Q: What does HSE06 give for a vacancy–C defect pair (Vac_In–C_P) in zinc-blende InP (F-43m, No. 216) (remark: C_P–v_In can rearrange into a lower defect)?
A: The metastable (-2/-1) charge transition level above the VBM is 1.01 eV, the metastable (-2/-1) charge transition level below the CBM is 0.34 eV, the metastable (-3/-2) charge transition level above the VBM is 0.88 eV and the metastable (-3/-2) charge transition level below the CBM is 0.48 eV.

Q: What does r2SCAN with HSE06 band edges give for Ir vacancy in IrS2 (Pnma) (site 4c at 0.3 0.25 0.06) (remark: further charges may be stable)?
A: The unpaired-spin count for q = -1 is 2, the unpaired-spin count for q = -2 is 1 and the unpaired-spin count for q = -3 is 0.00.

Task: estimate the r2SCAN+rVV10 result for a self-trapped hole in C22H14 (P21) (remark: no self-trapped carrier was found).
Answer: trapping energy E_trap 0.00 eV

Q: What does CCSD(T) embedded in RPA+ give for diffusion of interstitial Al in C1 Si1 (4H, +1 charge state) (remark: this method missed its lab check)?
A: The ΔEm for migration in the (0 0 1) plane is 1.29 eV.

Q: What does DD-RSH-CAM give for an interstitial H atom (H_i) in Be1 O4 Zn3 (Pmn21, No. 31)?
A: The (-1/+1) charge transition level above the VBM is 4.54 eV and the (-1/+1) charge transition level below the CBM is 0.54 eV.

Q: What does HSE06 give for Nb on Ta's site in Li4Ta3NbO12 (R3) (site 3a at 0 0 0.39)?
A: The (-1/0) charge transition level above the VBM is 4.64 eV and the (-1/0) charge transition level below the CBM is 0.54 eV.

Q: What does HSE06 give for a Cl–C defect pair (Cl_O–C_O) in m-ZrO2 (remark: the host may rearrange around C_O–Cl_O(+7); C_O–Cl_O(+7) may not be converged; a level of C_O–Cl_O may be missing)?
A: The total magnetization for charge state q = +7 is 0 Bohr magnetons.

Q: What does r2SCAN with HSE06 band edges give for a vacant Y site (Vac_Y) in Ba1 O4 Y2 (Pnma, No. 62) (4c lattice site at (0.07, 0.25, 0.39) in reduced coordinates) (remark: further charges may be stable)?
A: The FWHM at room temperature of the luminescence from electron capture by a centre of charge -2 is 0.59 eV.